{"compound": "slab model of the orthorhombic Pca21 ZrO2 (001) surface (free-standing, 6 cation layers)", "system": "P along [001], 1×2 supercell, 2 each of OH⁻ on the (+) polar surface and H⁺ on the (−) polar surface, Zr-site doping with 2 Dy plus 1 O vacancy per 53 Å² supercell, Dy in cation layer 1 counted from the (+) surface", "method": "r2SCAN+rVV10", "remark": "not checked against measurements; includes a lasting rearrangement of the host", "solution energy (taking up bixbyite Dy2O3 and giving off monoclinic ZrO2) [eV per Dy]": -0.215}